Computed values

gas-phase ligand exchange Ru(Me-amd)2(CO)2 + SiH2I2 → Ru(Me-amd)I(CO)2 + SiH2IN(C(CH3)(NCH3))(CH3), Me-amd: N,N'-dimethylacetamidinate / transition-state theory with Eckart tunneling on PW6B95-D3(BJ)//ωB97X-D3(BJ) (remark: not checked against measurements; overstated, as the saddle lies below the reactants) / common logarithm of the high-pressure limiting rate coefficient in cm³ molecule⁻¹ s⁻¹ at 100 °C: -15.7 / common logarithm of the high-pressure limiting rate coefficient in cm³ molecule⁻¹ s⁻¹ at 200 °C: -16.0 / common logarithm of the high-pressure limiting rate coefficient in cm³ molecule⁻¹ s⁻¹ at 300 °C: -16.2 / common logarithm of the high-pressure limiting rate coefficient in cm³ molecule⁻¹ s⁻¹ at 400 °C: -16.3
alumina (Al2O3) (#167), (01-12) cleavage through a layer of interstitial H, corundum-type structure, 4.1 H per nm² or 1 per primitive cell of the plane, neutral cell, cut between atomic planes 1.35 Å apart, with O outermost on both sides / PBEsol on rescaled r2SCAN geometries (remark: not checked against measurements) / change in rigid work of separation per H atom relative to the pure crystal: -1.14 eV / rigid-block cohesive strength estimated at the separation of maximum traction in r2SCAN: 34.4 GPa / relative change in maximum cleavage stress with respect to the pristine crystal, estimated at the separation where the r²SCAN traction peaks: -14.5 %
CH3CH2OH* → CH3CH2O* + H* step on the (111) facet of Rh precovered with 1.3 hfac per nm², 1.57 nm² cell, hfac: hexafluoroacetylacetonate / harmonic transition-state theory on RPBE//rev-vdW-DF2 / log10 of the forward rate coefficient in s⁻¹ at 200 °C: 2.1 / log10 of the forward rate coefficient in s⁻¹ at 300 °C: 4.0 / log10 of the forward rate coefficient in s⁻¹ at 400 °C: 5.3 / log10(k_rev/s⁻¹) at 300 °C, per site at unit coverages: 3.5
oxygen interstitial defect in amorphous In-Ga-Zn oxide of metal composition In:Ga:Zn = 3:1:1, mean over 3 sites with 2 In + 1 Ga + 1 Zn around the defect's anion, Fermi level at the conduction band minimum, against ½O2 / DFT-HSE06 (remark: a learned potential made the glass; not checked against measurements, and a related check on crystals missed) / formation energy in charge state -2: -0.32 eV
ferroelectric lithium niobate, In_Nb / r2SCAN with HSE06 band edges (remark: the host's gap is unsure; the carriers probably lie mostly on the host's atoms) / (0/2−) level relative to the valence band maximum: 1.39 eV / (0/2−) level's depth below the conduction band minimum: 3.64 eV
P substituting for S in an isolated 2H-MoS2 monolayer biaxially compressed by 2% / DFT-HSE06 (remark: the spin is unsure; such sites, shapes and spins missed their lab check) / overall spin moment when the charge is +1: 2 μ_B
Ti45Si30O25 (amorphous), melt-quenched, atoms at rest / PBEsol + Kubo-Greenwood (remark: the same calculation in r2SCAN missed its lab check on glasses; a learned potential made the glass) / ρ(T → 0): 233 micro-ohm cm
amorphous oxide with a metal composition of In:Ga:Zn = 1:1:4, O atom (of a hydroxyl; neighbours Zn at 2.03 Å (which has 4 O), Zn at 2.04 Å (4 O), Zn at 2.14 Å (4 O); H at 0.985 Å; 0.98 Å from the defect) at interstitial H (charge -1; as a hydroxyl; nearest metals Zn at 2.5 Å, Zn at 2.5 Å, Zn at 2.5 Å, Zn at 2.8 Å and Ga at 3.2 Å) / DFT-r2SCAN (remark: such values missed their lab check; a learned potential made the glass; it may ionize in a larger cell; metals trap two of the electrons, and in HSE06 such forms are almost never as stable as charge +1) / nuclear quadrupole coupling constant C_Q of ¹⁷O: -4.94 MHz / quadrupolar asymmetry parameter η_Q: 0.25
rearranged form of amorphous Si3N4 with F and NH, one impact of a neutral 25 eV Ne atom, incident along the normal, on a line that passes 1.77 Å from H 0.7 Å above the top and 1.30 Å from N at the top, slab at 0 K, depths below the host's highest atom, negative above it / r2SCAN molecular dynamics (remark: one trajectory, not a mean; a learned potential made the glass) / total kinetic energy of the slab atoms after 26.5 fs: 8.54 eV / total kinetic energy of the slab atoms after 36.4 fs: 8.32 eV / total kinetic energy of the slab atoms after 53.6 fs: 6.30 eV / total kinetic energy of the slab atoms after 70.6 fs: 8.51 eV / total kinetic energy of the slab atoms after 88.8 fs: 9.92 eV / total kinetic energy of the slab atoms after 106.4 fs: 8.65 eV
NH3 on the (0001) surface of ruthenium precovered with 5.9 chlorine atoms per nm², 1.02 nm² cell / rev-vdW-DF2 / Bader charge on the adsorbate (net): 0.17 e / ΔΦ_ads: -0.46 eV / largest harmonic frequency of the adsorbed species: 3400 cm⁻¹
freestanding ZrO2 membrane with (111) faces and 6 cation layers, derived from the polar oIII polymorph (Pca2_1), polar axis c, with 1 × (OH⁻ added on the positive face and H⁺ added on the negative face), doped with 1 Ti for Zr per 46 Å² cell, dopants in the outermost cation layer at the polarization's negative face / r2SCAN+rVV10 (remark: not checked against measurements) / solution energy E_sol referenced to rutile-phase TiO2 and monoclinic ZrO2: 0.194 eV per Ti
zinc-blende Si0.5Ge0.5, Fe_Si, an ordered alloy, charge -2, spin 2, about Td symmetry, nucleus: Ge with 4 Si at 2.40 Å, 8.21 Å from the atom with the most spin, mean of 24 alike / PBEsol on HSE06 geometries (remark: a mean over unlike nuclei or directions) / spin density integrated over the atom's Voronoi cell: -0.001 electrons